[DFT-r2SCAN] MgPd2In3 in Cmcm: mean atomic volume = 21 Å^3/atom
[DFT-r2SCAN] AuSi in Cmcm: density = 9.62 g/cm^3, energy relative to the most stable decomposition products = 80 meV/atom, cohesive energy per atom = 3.98 eV atom⁻¹, Fermi-level density of states = 0.35 per eV per atom
[rev-vdW-DF2] strontium digermanide in P-3m1, No. 164: density = 5.08 g/cm^3, energy relative to the most stable decomposition products = -44 meV/atom, Fermi-level density of states = 0.12 per eV per atom
[Boltzmann equation in r2SCAN] ZrLu2O5 in Cmcm, No. 63: wave-like tunneling fraction of the lattice thermal conductivity at 300 K from the Boltzmann transport equation with r2SCAN = 2.36 %, ratio of the largest to the smallest principal lattice thermal conductivity at 300 K calculated with r2SCAN = 1.6, r2SCAN phonon thermal conductivity κ_ph in the direction of poorest heat conduction at 300 K = 8.69 W/(m·K), mean relative phonon linewidth at 300 K (r2SCAN) = 1.7 %, average lattice thermal conductivity at 300 K from the Boltzmann transport equation with r2SCAN = 11.79 W/(m·K)
[DFT-r2SCAN] GaV4GeC2 in P-6m2, No. 187: r2SCAN electron-phonon resistivity at 300 K in the lowest-resistivity direction = 16.19 micro-ohm cm
[DFT-r2SCAN] Nb2SrBa3O9 in P63/m, No. 176: net spin moment = 0.0 Bohr magnetons per atom
[DFT-r2SCAN] Ta2Ca4O9 in P-3c1, No. 165: ε_elec from r2SCAN = 3.63
[r2SCAN, from the elastic constants] mercury indium sulfide in Fd-3m, No. 227: longitudinal sound velocity v_l (polycrystalline average) = 4.27 km/s, v_t (polycrystal) = 2.01 km/s, Θ_D (elastic) = 231 K
[DFT-r2SCAN] ordered Ge0.125Si0.875 in P-43m, No. 215: maximum electromechanical coupling coefficient k_t² = 0.0 %, highest longitudinal piezoelectric charge constant = 0.1 pC/N, highest longitudinal piezoelectric stress constant = 0.01 C/m2, highest e31,f of a substrate-clamped film = 0.01 C/m2, maximum longitudinal piezoelectric voltage coefficient = 0.63 mV m/N, largest ratio of the squared effective piezoelectric coefficient e31,f to the absolute permittivity = 0.0 GPa
[DFT-r2SCAN] YIrAl in Pnma: density = 8.94 g/cm^3, energy relative to the most stable decomposition products = -21 meV/atom, cohesive energy per atom = 5.96 eV atom⁻¹, Fermi-level density of states = 0.55 per eV per atom
[r2SCANh] double perovskite Sr2AlTaO6 in Fm-3m: total (electronic + ionic) dielectric constant = 23 [experiment: static permittivity 11.78 (cubic, ordered)]
[Boltzmann equation in the hybrid HSE06] BiGa2P in I-42d, No. 122: coherence fraction κ_C/κ_L at 300 K (HSE06, BTE) = 0.65 %, phonon ⟨Γ/ω⟩ at 300 K (HSE06, BTE) = 0.46 %
[HSEsol] defect chalcopyrite CdAl2Te4 in I-4: optical permittivity ε_opt = 7.05, frequency of the softest optical mode at the Brillouin-zone center = 54 cm^-1, highest Γ-point phonon frequency including LO–TO splitting = 344 cm^-1
[r2SCAN, with HSE06's ε∞] CdNpO4 in Cmmm: highest Γ-point phonon frequency including LO–TO splitting = 811 cm^-1, static birefringence = 1.504
[DFT-r2SCAN] monobasic lead sulfate in C2/m, No. 12: ε_elec from r2SCAN = 3.81
[r2SCAN with independent particles and HSE06's gap, at 589 nm] olivine-type sodium lutetium germanate, gap: HSE06, wavelength: 589, thickness: 500: refractive index n at 589 nm (below the direct band gap) = 1.753, birefringence Δn at 589 nm for a photon energy below the direct gap = 0.026
[AMSET without the carriers' screening of phonons (r2SCAN's bands fitted to HSE06's, with spin-orbit coupling)] sulvanite-type copper vanadium telluride: AMSET electron drift mobility at T = 900 K = 16 cm2/V·s, AMSET-predicted Seebeck coefficient α at 900 K for 10¹⁹ cm⁻³ electron doping = -572 μV/K, electron mobility μ_e at 900 K along the second-highest-mobility axis (AMSET) = 16 cm2/V·s, Fröhlich scattering rate for electrons in the pristine material at 900 K = 54.7 per ps, fraction of electron scattering due to polar phonons in the pure crystal at 900 K = 89 %, σ (AMSET, n_e = 10¹⁹ cm⁻³, T = 900 K) = 19 S/cm
[DFT-r2SCAN] Ga2BaB2O7 in Cmcm, No. 63, (111) face: E_surf = 1.1 J m⁻²
[DFT-HSE06] NaC10NF14 in P-1: calculated band-gap energy = 4.2 eV
[DFT-r2SCAN] Al5Te4Se4 in F-43m, (110) surface: E_surf = 0.2 J m⁻²
[perturbation theory (r2SCAN)] LuNaTe2 in R-3m, No. 166: electronic dielectric constant supplied to AMSET = 6.6
[r2SCAN+U] SrZnFeP2O8 in P-1, No. 2: phonon mean free path at 50% cumulative lattice thermal conductivity at 300 K (BTE, r2SCAN+U) = 23.6 nm, four-phonon contribution to the total scattering rate of heat-carrying phonons at 300 K (BTE, r2SCAN+U) = 8.8 %
[DFT-r2SCAN] Al2ZnGeN4 in I-42m, No. 121: net spin moment = 0.0 Bohr magnetons per atom
[Eliashberg theory (on r2SCAN's linear response, with PBEsol's spin-orbit correction)] TaTiSi4 in Amm2, No. 38, spin-orbit: if heavy: superconducting critical temperature T_c from the isotropic Eliashberg equations = 2.2 K, anisotropic Eliashberg T_c (r2SCAN, with any spin-orbit correction) = 2.6 K, dimensionless e-ph coupling constant = 0.52, logarithmic average phonon frequency ω_log in r2SCAN, including any spin-orbit correction = 24.6 meV, Sommerfeld coefficient γ (r2SCAN, SOC-corrected where applicable) = 9.19 mJ/(mol K²), clean-limit λ_L (r2SCAN, SOC-corrected where applicable) = 59 nm